Computed values

ωB97M-V//r2SCAN+rVV10 run on amorphous HfO2 with 6.7 OH per nm², reaction HfCl4 → HfCl3* + Cl* at a full inhibitor layer of phenylphosphonic acid (bound by PhPO3H2 + OH* → PC6H5O3* + H* + H2O; 3.3 per nm²), less one molecule per cell,, 1.19 nm² cell (remark: not checked against measurements; one patch of a glass that a learned potential made) finished: transition-state energy (relative to the separated reactants) = -0.81 eV, activation barrier (from the adsorbed state) = 0.99 eV, shift of the transition-state energy by the inhibitor (inhibited less uninhibited surface, each at its best site) = 1.74 eV